First-principles data

Calculations on a (101̄0)-oriented surface of Ga₃Mg₃PdPt₂ [P6̄2m] (18.1 Å film) with HSEsol (remark: doubtful: it includes the strain energy of another functional's geometry) yield a surface energy σ of 1.4 J m⁻².